Simulation summary

Formula; System; Method; Remark; E_pot relative to the resting slab plus the isolated projectile [eV]
F-Si(100)(2×1) with one Si-F bond on each dimer atom; one impact of a neutral 15 eV Ar atom, incident along the normal, aimed at a point 0.1 Å from the highest Si atom, on a line that passes 0.59 Å from F 1.5 Å above the top and 0.10 Å from Si at the top, slab at 0 K, at the moment of the greatest force on the projectile; HSE06 on r2SCAN geometries; "not checked against measurements; one trajectory, not a mean"; 5.18
bare W(100); one impact of a neutral 8 eV He atom, incident along the normal, on a line that passes 0.81 Å from W at the top and 1.67 Å from W 1.5 Å below the top, slab at 0 K, at the moment of the greatest force on the projectile; RPBE on r2SCAN geometries; "not checked against measurements; one trajectory, not a mean"; 6.08
bare Pt(111) slab; one impact of a neutral 6.8 eV Xe atom, incident at 30° from the normal, on a line that passes 1.53 Å from Pt at the top and 1.72 Å from Pt at the top, slab at 0 K, at the moment of the greatest force on the projectile; r2SCAN+rVV10 on r2SCAN geometries; "not checked against measurements; one trajectory, not a mean"; 2.63